Computed values

compound, symmetry, method, result
ScZr2Al, P4/mmm, r²SCAN, bulk modulus 87 GPa
dizirconium carbide, "P-31m, no. 162", GGA-PBEsol, volume 16.5 Å³/atom